[WC] BaIn₂Ir in Cmcm: theoretical bandgap energy = 0.00 eV
[PBEsol] LaInHgS3 in Cmcm, -1% uniaxial strain along [100]: hole eff. mass (directional harmonic avg.) = 0.520 m0, strain energy = 0.265 meV/atom, uniaxial stress σ (positive in tension) = -0.300 GPa